Calculated properties

RbOsO4 [I41/a] / r2SCAN / first-neighbor distance r(Os–O): 1.74 Å / first-neighbor distance r(Rb–O): 2.93 Å
CuNiFeF6 [P42nm] / r²SCAN+U / Ni NQCC (absolute value): 15.9 MHz / highest Ni NQR frequency: 7.94 MHz / Fe-site V_zz: 13.9 ×10²¹ V/m² / electric field gradient asymmetry η at the iron nucleus: 0.09
Sc5Pd4Al [P4/mmm] / r2SCAN / average Bader charge of Sc: 1.55 e / average Bader charge of Pd: -1.63 e / average Bader charge of Al: -1.21 e
CoCr3(PO4)4 [Pm] / r²SCAN+U / volume magnetization μ_0M: 0.22 T
PtSeS [R-3m] / r²SCAN+rVV10 shifted to the HSE06 gap / calculated offset of the absorption onset above the band gap: 0.42 eV / absorption threshold for vertical transitions at α = 10 μm⁻¹: 1.95 eV / α_dir(589 nm): 30 per μm / theoretical maximum power conversion efficiency of a 0.5 μm thick solar cell from direct absorption: 20.5 %
Sr₂ZnSnS₅ [No. 36] / HSE06 / calculated smallest direct band-gap energy E_g,dir: 1.49 eV / calculated fundamental gap including spin–orbit effects: 1.49 eV / calculated minimum vertical band gap in the presence of SOC: 1.49 eV
Ba3LaPt2O9 [C2/c] / r2SCAN / ΔH_f: -2.2 eV/atom
Hf₂Ti₄TaNb₂ [No. 2] / r2SCAN / C45: -0.3 GPa / C46: -10.9 GPa / C56: 2.9 GPa
Nb₃Zn₃N [No. 227] / r2SCAN / average volume per atom: 14 Å3/atom
TlRuBrCl₆ [No. 1] / r²SCAN+rVV10 / hull distance: 84 meV/atom / E_coh per atom: 2.77 eV/atom / density: 3.79 g/cc / formation energy with SOC: -0.702 eV/atom
TiPd₂Pt₃ [No. 65] / r2SCAN / modulus of rigidity (G): 87.0 GPa / elastic modulus: 232 GPa / ν: 0.33 / density: 15.6 g/cc / incompressibility K: 230 GPa / universal anisotropy index A^U: 0.62
LaCuGe₃ [No. 10] / r2SCAN / bare Drude plasma energy: 2.98 eV / lowest of the three principal unscreened plasma energies: 1.97 eV / ħω of the lowest plasmon: 14.76 eV / opaque-surface solar absorptance α_sol: 41 % / daylight transmission at 10 nm thickness: 22 % / spectral width of the indefinite-permittivity range: 0.00 eV
Ba₂RhCuSb₂ [No. 187] / r²SCAN+rVV10 / ε″ (interband, 3 eV): 6.7 / ε″ (interband, 5 eV): 5.5
Sn₂OBrF [No. 67] / r2SCAN / Br-site V_zz: 4.68 ×10²¹ V/m² / electric field gradient asymmetry η at the bromine nucleus: 0.77 / Br NQCC (absolute value): 34.9 MHz / highest Br NQR frequency: 19.1 MHz / F-site V_zz: -2.03 ×10²¹ V/m² / electric field gradient asymmetry η at the fluorine nucleus: 0.68
Ca₃RhO₆ [No. 148] / r²SCAN shifted to the HSE06 gap / n(E ⊥ c) at 589 nm: 3.36 / c-axis refractive index at 589 nm: 3.15
Ac2ScMoO6 [P21/c] / r²SCAN+U / Sc-site V_zz: 0.38 ×10²¹ V/m² / electric field gradient asymmetry η at the scandium nucleus: 0.67 / Sc NQCC (absolute value): 2.02 MHz / highest Sc NQR frequency: 0.411 MHz / Ac-site V_zz: -24.5 ×10²¹ V/m² / electric field gradient asymmetry η at the actinium nucleus: 0.32